Computed values

Within r2SCAN, Hf5Ga2C3 in R-3m (no spin) is found to have a D<sub>calc</sub> of 11.46 g/cm^3, a cohesive energy per atom of 6.94 eV per atom and a Fermi-level density of states of 0.228 per eV per atom. Cd7 Cr1 Cs8 F48 In8 in P1 was studied in r2SCAN, where its ΔE<sub>f</sub> equals -2.80 eV per atom.